Calculated properties

compound & space group & system & method & remark & result \\
\hline
Si_Al–C_N complex at the 180° domain wall lying in the (11$\bar{2}$0) plane of wurtzite AlN & - & one defect pair per 107 Å² of armchair inversion boundary, overall charge 0, nonpolar parent-cell positions (0.333, 0.667, 0) and (0.333, 0.667, -0.5) & HSE06 on r2SCAN+rVV10 geometries & not checked against measurements & E$_b$ to the domain wall (positive if attractive) 0.041 eV; defect energy offset between the two domains, magnitude 0.742 eV \\
zincblende AlAs & - & $\mathrm{C_{As}}$-$\mathrm{Si_{Al}}$, charge 0, C3v symmetry, atom: the defect's Si, with 1 C and 3 As as neighbours & DFT (r2SCAN) & further local modes may be missing & largest principal self-force constant with all other atoms frozen 15.1 eV/Å²; self-force constant along the middle principal axis with the rest of the lattice frozen 10.8 eV/Å²; on-site IFC (softest axis, other atoms fixed) 10.8 eV/Å² \\
a-Ga-Zn-O (cation ratio Ga:Zn = 2:1) & - & Zn atom (with a share of the trapped electrons; neighbours O at 1.98, 1.99 and 2.14 Å; nearest metal Ga at 2.44 Å; 3.31 Å from the defect) at interstitial H (charge -1; as a hydroxyl; nearest metals Ga at 2.4 Å, Zn at 2.7 Å, Ga at 2.7 Å, Ga at 3.0 Å and Zn at 3.1 Å) & DFT (r2SCAN) & a learned potential made the glass; metals trap two of the electrons & Δn$_s$ in the atomic sphere relative to the same atom without the defect 0.07 \\
monoclinic ZrO2 & P21/c & Ca on Zr's site next to a vacancy of O, charge -1, spin 1/2, on the O site with 3 Zr at a mean 2.09 Å, about C1 symmetry, nucleus: Zr with 6 O at 2.04 to 2.26 Å, with the most spin & hybrid DFT (HSE06) & - & Voronoi atomic spin population ρ 0.340 electrons; s-orbital spin population in the atom's PAW sphere 0.032 electrons; integrated p spin density inside the atomic PAW sphere 0.008 electrons; d contribution to the site's PAW-sphere spin magnetisation 0.135 electrons; f-projected spin magnetization within the atom's PAW sphere 0.001 electrons \\
cubic Y$_2$O$_3$ & - & $\mathrm{N_{O}}$-$\mathrm{Va_{Y}}$, charge 0, spin 1, on the Y site with 6 O at a mean 2.28 Å, about C1 symmetry, nucleus: Y with 5 O at 2.18 to 2.31 Å and 1 N at 2.75 Å, 2.75 Å from the atom with the most spin & hybrid DFT (HSE06) & the isotropic part lacks core polarization & isotropic part of the ⁸⁹Y hyperfine tensor -4.91 MHz; anisotropic ⁸⁹Y hyperfine parameter b (A∥ = a + 2b) -1.05 MHz \\
bare WC(0001), ending in W & - & ordered monolayer of the thiol C6H6S (R-SH → RS* + ½ H2, R = phenyl), coverage 4.55 molecules nm⁻², 2 per surface cell & rev-vdW-DF2 & this kind of calculation missed its lab check; such tilts were far too large & average inclination of the tails to the substrate normal 3.5 deg \\
pristine NiSi(010) in the Pnma setting with b as the smallest lattice parameter & - & surface Ni atom (bonded to 3 Si, and to Si of the adsorbate; 0.1 Å below the adsorbate-free surface's top heavy atom) beside intact adsorbed SiH2, adsorbed at a surface density of 0.89 × 10¹⁴ per cm² & PBEsol ΔSCF on r2SCAN+rVV10 geometries & its lab check passed, but had no case like this; the thin slab distorts; the surface is metastable, as it has a lower form; at best metastable, as a reacted form is lower; a bond of the surface opens & Ni 2p3/2 core-level shift with respect to the substrate line -0.66 eV \\
Ru(0001), with a quarter layer of O in hcp hollows (2×2) & - & Mo atom (bonded to 4 N, and to O and Ru of the surface) of intact adsorbed Mo(NtBu)2(NMe2)2, coverage 0.57 per nm² & RPBE ΔSCF on r2SCAN+rVV10 geometries & not checked against measurements; less sure for a transition metal in a compound & core-level Mo 3d5/2 binding-energy shift (relative to Mo bonded to 4 N in gaseous Mo(NtBu)2(NMe2)2, after adding the adsorbate-free surface's work function) -0.62 eV \\
thermal ALD of Ti5Si3 on Si/Ti-terminated Ti5Si3(0001) from TiCpCl3, then SiH2Cl2 & - & doses: 10 Pa for 2 s then 100 Pa for 10 s, with 5 s purges & a mean-field microkinetic model on optB88-vdW//rev-vdW-DF2 (worse than guessing on published processes) & this model missed its lab check; the model has no sink for the precursor's carbon, so any that stays limits growth; some by-products' volatility is assumed; etching; that may be false, as this functional puts deposition too far uphill & net Si GPC at 200 °C -0.42 atoms/nm²; net Ti GPC at 200 °C -0.70 atoms/nm² \\
reaction Mo(N(CH3)2)4* → Mo(N(CH3)2)3* + N(CH3)2* on Si-terminated tetragonal MoSi2(112) precovered with 1.2 N(CH3)2 per nm² & - & slab area 1.65 × 10⁻¹⁴ cm² per cell & r2SCAN+rVV10//rev-vdW-DF2 & this method puts whole depositions too far uphill & ΔE$_{rxn}$ (species adsorbed separately) -2.55 eV \\
HfO2 & Pca21 & F on O's site next to Y on Hf's site, charge -1, spin 1/2, on the O site with 3 Hf at a mean 2.10 Å, about C1 symmetry, nucleus: Hf with 7 O at 2.06 to 2.25 Å, 3.15 Å from the atom with the most spin & DD-PBE0 on HSE06 geometries & this charge is never the stable one; the electron may be partly the host's own & Voronoi atomic spin population ρ 0.220 electrons \\
ZrSiO4 & I41/amd & P on Si's site next to a vacancy of Zr, charge -3, atom: O with 1 Si at 1.59 Å and 1 Zr at 2.06 Å, 2.2 Å from the defect & HSE06 ΔSCF on r2SCAN geometries & such values missed their lab check & ΔBE(O 1s) vs. defect-free bulk -2.06 eV \\
beta-Ga$_2$O$_3$ & C2/m, #12 & $\mathrm{F_{O}}$-$\mathrm{Ge_{Ga}}$, q = 0, sites: O (3 Ga at 1.84–1.94 Å) and Ga (4 O at 1.84–1.87 Å) & DFT (r2SCAN) & - & 3-atom average of the O net atomic charge (Bader) at 3.0 Å from the defect center -1.30 e; net atomic charge from Bader analysis for one O atom 3.4 Å from the center of the defect -1.30 e; net atomic charge from Bader analysis for one Ga atom 3.4 Å from the center of the defect 1.99 e; 2-atom average of the O net atomic charge (Bader) at 3.5 Å from the defect center -1.30 e; net atomic charge from Bader analysis for one O atom 3.6 Å from the center of the defect -1.30 e; net atomic charge from Bader analysis for one Ga atom 3.7 Å from the center of the defect 1.91 e \\
180° DW on (010) in o-Hf$_{0.875}$Ce$_{0.125}$O$_2$ (Pca21) & - & tetragonal distortion of opposite sign in the two domains, polar layers at the same height, Pbca locally, 1 random configuration, cell size 168 sites & HSE06 on r2SCAN+rVV10 geometries & not checked against measurements & domain wall energy per unit area -17 mJ/m² \\
fluorinated ($\bar{1}$11)-oriented slab of monoclinic HfO$_2$ with 18.3 × 10¹⁴ fluorine atoms per cm² & - & reaction Hf(Me2amd)* + F* + H(Me2amd)(g) → Hf(Me2amd)2* + HF(g) (Me2amd = N,N'-dimethylacetamidinate) at a top Hf atom (originally bonded to 6 F; already out on the surface, 6.3 Å from its lattice site), reconstructed surface, 1.31 nm² cell & RPBE//r2SCAN+rVV10 & not checked against measurements; includes a rearrangement of the surface; the surface has many rebuilt forms, and lower ones may exist; the surface is metastable, as it has a lower form & ligand-uptake reaction energy 0.05 eV \\
a-Ga-Zn-O (cation ratio Ga:Zn = 1:2) & - & Zn atom (with a share of the trapped electrons; neighbours O at 1.99, 2.01 and 2.11 Å; nearest metal Zn at 2.53 Å; 1.3 Å from the defect) at an O vacancy (charge 0; the missing O was bonded to 1 Ga and 2 Zn; nearest metals Zn at 1.3 Å, Ga at 1.6 Å, Zn at 1.7 Å, Zn at 3.4 Å and Ga at 3.5 Å) & DFT (r2SCAN) & a learned potential made the glass & Δn$_s$ in the atomic sphere relative to the same atom without the defect 0.07 \\
Ir(CH$_2$CHCH$_2$)(CO)$_3$* → Ir(CH$_2$CHCH)(CO)$_3$* + H* on Ir(211) already carrying 7.7 × 10¹⁴ NH/cm² & - & slab area 1.82 × 10⁻¹⁴ cm² per cell & RPBE//rev-vdW-DF2 & an adsorbed state may be short-lived; it may split as it lands; the barrier may be far too high, as the path may not begin at the reactant's lowest pose; the barrier may be far too high, as the top wasn't joined to the reactant; no saddle, as the path falls straight to the products; further bonds break past the saddle & ΔE$_{max}$ of the proposed path vs. adsorbed reactant 1.22 eV \\
O vacancy near the interface of SiO$_2$ on polar 4H-SiC surfaces & - & 5.2 Å into the amorphous SiO2 from interface 1, the Si face, (0001), of 4H-SiC against SiO2, total charge 0, reaction: Si-Si + NH3 → Si-NH2 + H-Si & DFT (r2SCAN) & one path at one site in one model; an end point may not be fully relaxed; the path dips below its start; the reactants have a lower arrangement; not checked against measurements & ΔE$_{IS}$ vs. neutral site + NH$_3$(g) 0.10 eV \\
TaB$_2$ & P6/mmm, #191 & vacancy-mediated migration of Pt, occupying the Ta lattice site, associated with a missing Ta atom & RPBE on r2SCAN geometries & not checked against measurements; activation energies built on it missed their lab check & migration energy in the (001) plane 4.90 eV; upper bound on the barrier to 3D long-range migration, E$_m$ 7.19 eV; highest transition-state energy among the impurity hops, referenced to the ground-state impurity–vacancy complex 4.90 eV \\
amorphous In-Ga-Zn-O (In:Ga:Zn = 3:2:1) & - & In atom (with a share of the trapped electrons; neighbours O at 2.10, 2.20, 2.27, 2.40 and 2.53 Å; nearest metal In at 3.00 Å; 1.9 Å from the defect) at an O vacancy (charge 0; the missing O was bonded to 3 In and 1 Ga; nearest metals In at 1.9 Å, In at 2.1 Å, In at 2.4 Å, Ga at 2.4 Å and Ga at 3.7 Å) & r2SCAN ΔSCF & not checked against measurements; a learned potential made the glass; it may ionize in a larger cell & In 3d core-level binding energy shift relative to the In average in the defect-free film -0.74 eV \\
bixbyite In$_2$O$_3$ & - & $\mathrm{C_{O}}$-$\mathrm{F_{O}}$, charge 0, spin 1/2, about C1 symmetry, nucleus: O with 4 In at 2.14 to 2.33 Å, 2.79 Å from the atom with the most spin & r2SCAN on HSE06 geometries & this charge is never the stable one; in a test radical the isotropic part was over 25% off the all-electron value & isotropic ¹⁷O HFCC -45.4 MHz; ¹⁷O dipolar hyperfine coupling T (A∥ = a$_{iso}$ + 2T) -16.6 MHz \\
Al(111) (clean surface) & - & surface Al atom (bonded to 4 Al, and to C of the adsorbate; 0.4 Å above the adsorbate-free surface's top heavy atom; one of 2 alike) beside the adsorbed product of the step Et* → CH2=CH2* + H* (earlier: Et is adsorbed alone), adsorbed at a surface density of 0.91 × 10¹⁴ per cm² & r2SCAN ΔSCF on r2SCAN+rVV10 geometries & its lab check passed, but had no case like this; the product may have lower forms & E$_B$(Al 2p3/2) (E$_F$ = 0, calibrated to one experimental line) 72.61 eV; Al 2p3/2 core-level shift with respect to the substrate line -0.04 eV; initial-state term of ΔE$_B$(Al 2p3/2) relative to the substrate line -0.20 eV; final-state (screening) contribution to the Al 2p3/2 binding energy shift from the substrate line 0.16 eV \\
the reaction H2O* → OH* + H* on Mo(110) precovered with 1.1 PhMe per nm² & - & 1.75 nm² cell & r2SCAN+rVV10//rev-vdW-DF2 & not checked against measurements & ΔE$_{rxn}$ (species adsorbed separately) -1.59 eV \\
one Cd atom on free-standing monolayer h-BN with a four-atom hole (one N and its three neighbours) whose 6 rim atoms are replaced by O & - & - & HSE06+rVV10 on r2SCAN+rVV10 geometries & the same calculation in r2SCAN+rVV10 missed its lab check & adsorption energy at the most stable site, relative to the isolated atom (positive = bound) 0.20 eV; transition-state energy for penetration relative to the free atom 1.63 eV; energy change from an adatom on the pristine sheet to the most stable site -0.04 eV; energy at the through-sheet saddle point with respect to an adatom on the defect-free sheet 1.79 eV \\
perovskite SrTiO$_3$:Ca,Zr (6 Ca_Sr + 6 Zr_Ti per 8 f.u.) & - & single quasirandom supercell with P1 symmetry at zero stress, pseudocubic axes a, b, c from shortest to longest & DFT (LDA) & the same calculation in PBEsol on the r2SCAN+rVV10 structure missed its lab check & optical dielectric constant along the a axis 4.93; optical dielectric constant along the b axis 4.99; high-frequency relative permittivity parallel to the c axis 4.90 \\
amorphous In-Ga-Zn-O (In:Ga:Zn = 2:1:1) & - & In atom (bonded to 5 O; 2.79 Å from the defect) at an O vacancy with one H 2.3 Å away (charge -1; as H on metal; the missing O was bonded to 1 In and 2 Ga; the metals nearest to the vacant site are Ga at 1.7 Å, In at 1.7 Å, Ga at 2.2 Å, Zn at 3.2 Å and In at 3.2 Å) & LAK on r2SCAN geometries & such values missed their lab check, which had only other elements; a learned potential made the glass; it may ionize in a larger cell; metals trap two of the electrons, and in HSE06 such forms are almost never as stable as charge +1 & quadrupole coupling constant C_Q of ¹¹⁵In 244 MHz \\
zincblende SiGe & F$\bar{4}$3m, #216 & point defect $\mathrm{Hg_{Si}}$, an ordered alloy, charge +1, spin 3/2, about Td symmetry, nucleus: Ge with 4 Si at 2.40 Å, 6.08 Å from the atom with the most spin, mean of 12 alike & DD-PBE0 on HSE06 geometries & the ground state is unsure; probably depends on the cell's size; sensitive to the k-mesh; the isotropic part lacks core polarization & isotropic ⁷³Ge hyperfine constant -1.17 MHz; ⁷³Ge dipolar hyperfine constant T (A∥ = a$_{iso}$ + 2T) -0.66 MHz \\
a single Cr adatom at a close-packed step of Cu(100) & - & - & transition-state theory on r2SCAN+rVV10 & this method missed its lab check on barriers & hop frequency per pathway on the terrace at 25 °C 1.5e+06 s⁻¹; hop frequency per pathway on the terrace at 100 °C 2.8e+07 s⁻¹; hop frequency per pathway on the terrace at 250 °C 7.9e+08 s⁻¹; hop frequency per pathway on the terrace at 400 °C 5e+09 s⁻¹ \\
adsorbed SiH$_4$ on Me-amd-precovered (3.2 nm⁻²) Co/Si-terminated CoSi(100) & - & 1.56 nm² cell, Me-amd: N,N'-dimethylacetamidinate & rev-vdW-DF2 & this method missed its lab check on clean surfaces; it may split as it lands; the layer has a lower arrangement that the search missed; the clean surface's cell may differ in width & ΔΔE_ads vs. clean surface (positive = weaker binding) 0.20 eV \\
Nb in place of one Rh atom 3.7 Å below the Rh(100) surface & - & - & rev-vdW-DF2 & this method missed its lab check on pure metals & reaction energy ΔE for host + Nb(s) → Nb-substituted host + Rh(s) -1.66 eV \\
thermal ALD, Ni(iPr-dad)2 → HI → H$_2$, Ni on Ni(111) & - & doses: 10 Pa for 2 s then 100 Pa for 10 s then 100 Pa for 10 s, with 5 s purges, iPr-dad: 1,4-diisopropyl-1,4-diazabutadiene & a mean-field microkinetic model on r2SCAN+rVV10//rev-vdW-DF2 (worse than guessing on published processes) & this model missed its lab check; the model has no sink for the precursor's carbon, so any that stays limits growth; self-limited growth & net Ni GPC at 300 °C 1.3 atoms/nm² \\
cubic BAs & F-43m & interstitial H, charge 0, C3v symmetry, local vibrational mode: the highest of 4, mainly a stretch of B-H & DFT (r2SCAN) & rough, as the stretch pulls hard on its neighbours & deuterium isotopic shift Δν in the harmonic approximation (D substituted for the defect H) -648.4 cm-1; harmonic H/D frequency ratio with the defect's H replaced by D 1.380; vibrational isotope shift Δν in the harmonic approximation with one B lying 1.21 Å from the defect's H changed from ¹¹B to ¹⁰B 5.4 cm-1 \\